Calculated properties

diamond(111) with one H per top-layer C atom, reaction C-H* + ZnEt2 → C-ZnEt* + C2H6 (ligand exchange on a hydrogen-ended surface), slab model with a 0.88 nm² lateral cell | r²SCAN+rVV10 | Zn-C bond length of the newly formed bond in the product: 1.97 Å